| formula | space group | case | method | remark | result |
|---|---|---|---|---|---|
| Mg3CdO4 | P-6m2 | - | DFT (PBEsol) | doubtful | orientationally averaged effective hole mass (harmonic average) 1.020 m0 |
| In2Ga2AsSbP2 | Pm | - | hybrid DFT (HSE06) | - | calculated electronic band gap 0.66 eV |
| BeCd2Se4Zn | R3m, #160 | - | DFT (r2SCAN) | - | lowest Γ-point phonon frequency excluding acoustic modes (imaginary reported as negative) 27.09 1/cm; average high-frequency dielectric constant 6.300; mean long-wavelength refractive index 2.510 |
| CsH2PtRb | R3m, #160 | - | DFT (PBEsol) | - | formation energy from the elements -0.29 eV/atom |
| Al4BP5 | R3m, #160 | - | DFT (r2SCAN) | - | average electron effective mass 0.21 m0 |
| CrMgO2 | P4/mmm, #123 | - | DFT (PBEsol) | not the ground state | C12 60.34 GPa; C13 104.2 GPa; C33 240.3 GPa; C44 89.43 GPa; maximum spin magnetic moment on a single atom 3.108 μ_B; Poisson's ratio (Voigt–Reuss–Hill average) 0.259 |
| AgCuGeS4Zn | I-4, #82 | - | DFT (PBEsol) | - | longitudinal wave speed cL in a polycrystal 4.962 km/s; polycrystalline transverse sound velocity 2.429 km/s; θD from the mean sound velocity 301.8 K |
| AlBa2Co | R3m, #160 | - | DFT (PBEsol) | - | C13 5.71 GPa; C33 21.09 GPa; C44 2.69 GPa; Poisson's ratio (Voigt–Reuss–Hill average) 0.404; longitudinal wave speed cL in a polycrystal 2.221 km/s; polycrystalline transverse sound velocity 0.890 km/s |
| Ag2InLa | Fm-3m, #225 | - | LDA (VWN) | - | average DOS within approximately ±0.4 eV of the Fermi level 0.470 states/eV per atom |
| C2NbW | Pmm2, #25 | - | HISS | without LO-TO splitting | top zone-centre optical mode 671 1/cm |
| GaZn2Zr | Fm-3m, #225 | - | HISS+SOC | - | volume 16.7 Å³/atom |
| K5P2Rb | P3m1, #156 | +0.75% biaxial strain in the (0001) plane | Hartree-Fock | - | E_strain 0.473 meV atom⁻¹; avg. in-plane stress (+ = tension) 0.251 GPa |
| N6Sr | Fddd, #70 | - | DFT (PBEsol) | without LO-TO splitting | top zone-centre optical mode 2169 1/cm |
| As4Au2Ba3Cd2 | P-3m1, #164 | - | DFT (PBEsol) | - | lowest Γ-point phonon frequency excluding acoustic modes (imaginary reported as negative) 31.71 1/cm |
| In5N2P2Sb | Cm, #8 | - | DFT (r2SCAN) | - | volume 22.5 Å³/atom |
| Cd2MgTe6Zn3 | P1, #1 | - | DFT (r2SCAN) | - | orientationally averaged effective hole mass (harmonic average) 0.257 m0; Hill shear modulus 18.41 GPa; Young's modulus (Voigt–Reuss–Hill average) 48.46 GPa; largest normal-mode wavenumber at the simulation cell's Brillouin-zone center 255.4 1/cm; ΔE_mix vs. Imm2 CdZn2Te3 and Imm2 CdMg2Te3 5.711 meV atom⁻¹; Poisson's ratio (Voigt–Reuss–Hill average) 0.316 |
| Au3Bi2H3La3Sb | R3, #146 | - | DFT (r2SCAN) | without LO-TO splitting | top zone-centre optical mode 1441 1/cm |
| gamma AlTi | - | - | rev-vdW-DF2 | - | lowest Γ-point phonon frequency excluding acoustic modes (imaginary reported as negative) 257.0 1/cm |
| Cd6S5Se | P31m | - | r2SCAN50 | - | calculated electronic band gap 4.45 eV |
| C6HfSi2Ti3 | P3m1, #156 | +0.75% biaxial strain in the (0001) plane | DFT (r2SCAN) | - | calculated electronic band gap 1.09 eV |
| AsNbZr | I4/mmm, #139 | -0.8% biaxial strain in the (001) plane | DFT (r2SCAN) | without LO-TO splitting | top zone-centre optical mode 286 1/cm |
| Ag4CaZn2 | I4/mmm, #139 | - | DFT (PBEsol) | - | lowest Γ-point phonon frequency excluding acoustic modes (imaginary reported as negative) 54.18 1/cm; phonon-limited basal-plane resistivity at room temperature 11.31 μΩ·cm; ρph(300 K) along c 10.46 μΩ·cm; electron-phonon coupling constant λ 0.347; electron mean free path at room temperature 11.82 nm |
| 2H-S2Sn | P-3m1, #164 | - | rev-vdW-DF2 | - | volume 23.1 Å³/atom |
| AlNi4ZnZr2 | P-3m1, #164 | - | PET-OMat-S (machine-learned potential) | - | Hill shear modulus 54.39 GPa; Young's modulus (Voigt–Reuss–Hill average) 145.0 GPa; C11 222.8 GPa; C12 112.0 GPa; C13 102.0 GPa; C33 227.8 GPa |